{"compound": "aqueous conversion of [Ti(C10H12N2O8)(H2O)] (distorted pentagonal bipyramidal, singlet, ligand bound by 2 amine N and 4 carboxyl O) to [Ti(C10H12N2O8)(H2O)2] (dodecahedral, singlet, ligand bound by 2 amine N and 4 carboxyl O)", "system": "balanced by liquid water; ligand, in any protonation state: ethylenediaminetetraacetate", "method": "ωB97M-V/SMD//B3LYP-D4 with no outer waters", "remark": "not checked against measurements", "standard free energy change ΔG° at 25 °C [kJ mol⁻¹]": 22.3}
{"compound": "bilayer of WSSe (Se-W-S from the bottom) on WSe2 sliding from AbA BaB to AbA CbC stacking", "system": "stacking written from the bottom layer up, anion sites capitalized, lattice mismatch fully accommodated by strain", "method": "rev-vdW-DF2", "remark": "not checked against measurements; sensitive to the choice of valence shells", "interlayer binding energy for AbA BaB stacking [meV Å⁻²]": 23.05, "interlayer sliding barrier starting from the AbA BaB configuration [meV per unit cell]": 31.25, "E_barrier/area for interlayer sliding from AbA BaB [meV Å⁻²]": 3.386, "barrier to interlayer slip out of AbA CbC stacking [meV per unit cell]": 2.31, "maximum interlayer shear stress for sliding out of AbA BaB stacking [MPa]": 677}
{"compound": "monoclinic HfO2", "system": "defect pair of an aluminum substitutional on hafnium and a nitrogen substitutional on oxygen, q = -1, S = 1/2, 3-fold coordinated O site with a mean Hf–O distance of 2.08 Å, approximate C1 symmetry", "method": "r²SCAN on HSE06 geometries", "remark": "this charge is never the stable one", "integrated spin density summed over all Al sites [electrons]": -0.01, "integrated spin density summed over all Hf sites [electrons]": 0.00, "integrated spin density summed over all N sites [electrons]": 0.86, "integrated spin density summed over all O sites [electrons]": 0.14}
{"compound": "Ce-doped monoclinic Hf0.5Zr0.5O2 (P21/c) with 6.25% of cation sites substituted", "system": "in-plane cell vectors of the polar phase's (001) plane scaled by -1% biaxial strain, own orientation of lowest energy, one special quasi-random Hf15Zr15Ce2O64 cell", "method": "r²SCAN+rVV10", "effective CN of Ce": 6.6, "mean interatomic distance from Ce to its bonded neighbors [Å]": 2.239, "effective CN of Hf": 6.7, "mean interatomic distance from Hf to its bonded neighbors [Å]": 2.121, "effective CN of Zr": 6.7, "mean interatomic distance from Zr to its bonded neighbors [Å]": 2.134}